First-principles data

compound	system	method	remark	result
an O vacancy with added NH near the interface of amorphous HfO2 on amorphous In2O3	2.4 Å into the amorphous In2O3 from interface 1	HISS	one site in one model; a lower structure may be missing; not checked against measurements	binding energy of NH relative to the free radical (Fermi energy at the a-In₂O₃ conduction-band minimum, positive if favourable) 2.72 eV
an O vacancy with added NH near the interface of amorphous Al2O3 on amorphous InGaZnO4	2.0 Å into the amorphous Al2O3 from interface 1	DFT-r2SCAN	one site in one model; not checked against measurements	dissociation energy into the defect plus a free NH radical (positive if bound), charge +1 conserved 4.09 eV; dissociation energy into the defect plus a free NH radical (positive if bound), charge 0 conserved 5.38 eV
oxygen vacancy complexed with NH in the vicinity of the SiO₂/InGaZnO₄ interface (both amorphous, model 2)	3.2 angstroms inside the InGaZnO₄ (amorphous) from interface 1	HISS	one site in one model; a nearby site is lower; a lower state of another sort isn't counted; a lower structure may be missing; the passivant doesn't stay bonded at the defect; not checked against measurements	NH binding energy referenced to the isolated radical (Fermi level at the center of the amorphous InGaZnO₄ bandgap, positive if favorable) 3.40 eV
V_O with NH added, near the amorphous Al₂O₃/amorphous InGaZn₄O₇ interface	0.1 angstroms inside the Al₂O₃ (amorphous) from interface 1	HISS	one site in one model; a nearby site is lower; a lower state of another sort isn't counted; a lower structure may be missing; includes a wider rearrangement of the stack; not checked against measurements	dissociation energy into the defect plus a free NH radical (positive if bound), charge +2 conserved 2.78 eV; E_bind(NH) (relative to the isolated radical, Fermi energy at the VBM of amorphous InGaZn₄O₇, positive if exothermic) 2.78 eV; NH binding energy referenced to the isolated radical (Fermi level at the center of the amorphous InGaZn₄O₇ bandgap, positive if favorable) 2.78 eV
V_O with NH added, near the amorphous HfO₂/amorphous InGaZn₄O₇ interface	0.2 angstroms inside the HfO₂ (amorphous) from interface 1	DFT-HSE06	one site in one model; includes a wider rearrangement of the stack; the passivant doesn't stay bonded at the defect; not checked against measurements	dissociation energy into the defect plus a free NH radical (positive if bound), charge +1 conserved 3.12 eV